Formula	Symmetry	Method	Remark	Result
CoNi2Ga4	I4/mmm, No. 139	r²SCAN	-	site moments (Co) 1.07 μB; site moments (Ni) 0.07 μB
La2CoPdO6	P2_1/c, No. 14	r2SCAN+U	-	mean Bader charge (La) 2.17 e; mean Bader charge (Co) 1.44 e; mean Bader charge (Pd) 1.40 e; mean Bader charge (O) -1.20 e
CuScF5	C2/c	r²SCAN	-	theoretical band gap 1.75 eV
Ca2Ni4GaAs3	P-4m2, No. 115	r²SCAN	-	formation energy -0.70 eV per atom
BaCuTeF	P4/nmm	GW (G₀W₀@r2SCAN)	-	quasiparticle weight at valence top 0.75; quasiparticle weight at conduction bottom 0.79
ScMn4P2	P4_2/mnm, No. 136	r²SCAN	-	quadrupole coupling size (Mn) 29.3 MHz; highest NQR line (Mn) 8.71 MHz; field gradient Vzz (P) 1.81 ×10²¹ V/m²; field gradient's asymmetry (P) 0.31
Sr3Au6Sn2Si	P-3m1, No. 164	r²SCAN	-	mean Bader basin volume (Sr) 19.8 Å³; mean Bader basin volume (Au) 28.4 Å³; mean Bader basin volume (Sn) 34.1 Å³; mean Bader basin volume (Si) 10.5 Å³
Fr2AgBiI6	Fm-3m, No. 225	r2SCAN+rVV10	-	mean Bader basin volume (Fr) 47.5 Å³; mean Bader basin volume (Ag) 19.8 Å³; mean Bader basin volume (Bi) 24.1 Å³; mean Bader basin volume (I) 49.5 Å³
Ca4Al2Si2O11	C2, No. 5	r²SCAN	-	electron density of states mass 0.52 m_e; effective density of conduction states at 300 K 9.4e+18 per cm³; distance to the next conduction band 0.33 eV; hole mass 2.6 m_e; hole density of states mass 11 m_e; effective density of valence states at 300 K 9.5e+20 per cm³
Mg3NiAg2	P4/mmm, No. 123	r²SCAN	metallic, and in good metals electrons carry most of the heat	bulk over shear modulus 2.21; longitudinal sound speed 4.61 km/s; transverse sound speed 2.45 km/s; mean sound speed 2.74 km/s; Debye temperature 319 K; minimum lattice thermal conductivity 0.81 W/(m K)
Ba3Ti2S7	I4/mmm, No. 139	r²SCAN	-	electrons per atom (filled shells, Ba 5p) 6.0; band centre from the valence band top (filled shells, Ba 5p) -12.36 eV; electrons per atom (filled shells, Ti 3d) 2.6; electrons per atom (filled shells, S 3p) 5.0; band centre from the valence band top (filled shells, S 3p) -2.28 eV
Y2AlS	Cmcm, No. 63	r²SCAN	-	states at the Fermi level per eV per atom of its element (Y 4d) 0.70; states at the Fermi level per eV per atom of its element (Al 3p) 0.46; states at the Fermi level per eV per atom of its element (S 3p) 0.047
Ca2PdAl3	P63/mmc	r²SCAN	-	mean Bader charge (Ca) 1.30 e; mean Bader charge (Pd) -2.30 e; mean Bader charge (Al) -0.10 e
SrLaAuSi3	Fmmm, No. 69	r²SCAN	-	elastic constant (C11) 190 GPa; elastic constant (C12) 40.0 GPa; elastic constant (C13) 55.9 GPa; elastic constant (C22) 120 GPa; elastic constant (C23) 39.7 GPa; elastic constant (C33) 186 GPa
Co4InS8	F-43m, No. 216	r²SCAN	-	permittivity at 633 nm (ε1) 7.3; permittivity at 633 nm (ε2) 12
RuAgAs	P4/nmm, No. 129	r²SCAN	-	unscreened plasma energy of free electrons 2.86 eV; least unscreened plasma energy over polarisations 1.84 eV; lowest plasmon 17.67 eV; sunlight absorbed by an opaque piece 52 %; daylight through a 10 nm film 18 %; width of hyperbolic range 0.00 eV
CuNiTe	F-43m, No. 216	r²SCAN	-	mean Bader basin volume (Cu) 13.1 Å³; mean Bader basin volume (Ni) 12.2 Å³; mean Bader basin volume (Te) 24.1 Å³
SrSb2O6	P6_3/mcm, No. 193	r²SCAN	-	gap slope with pressure 42.6 meV/GPa; theoretical gap slope with log volume -3.98 eV; theoretical least direct gap slope with log volume -5.32 eV; hydrostatic bulk modulus 93.5 GPa
Ru5Sn7	I4mm, No. 107	r²SCAN	-	elastic constant (C11) 230 GPa; elastic constant (C12) 111 GPa; elastic constant (C13) 108 GPa; elastic constant (C33) 184 GPa; elastic constant (C44) 55.1 GPa; elastic constant (C66) 70.7 GPa
Y2GeTe4	C2/m, No. 12	r2SCAN+rVV10 shifted to the HSE06 gap	-	refractive index at 589 nm (nearly perpendicular to the ab plane) 4.10; refractive index at 589 nm (at 6° from a) 5.26; refractive index at 589 nm (along b) 5.41
BaAgSi	P2_13, No. 198	r²SCAN	-	interband ε2 (3 eV) 12; interband ε2 (5 eV) 5.1
CoPd2Ag	R-3m	r²SCAN	-	permittivity at 633 nm (ε1) -7.4; permittivity at 633 nm (ε2) 18
Ca2CdAs2	Cmc21	r2SCAN+rVV10	-	shear modulus 30.4 GPa; Young's modulus 75.5 GPa; Poisson ratio 0.24; density 4.54 g/cm³; hydrostatic bulk modulus 45.2 GPa; universal anisotropy index 0.77
LuMo6Se8	R-3	r²SCAN	-	absorption of a small sphere in water (400 to 700 nm) 7.0 μm²/μm³; absorption of a small sphere in water (700 to 1350 nm) 1.3 μm²/μm³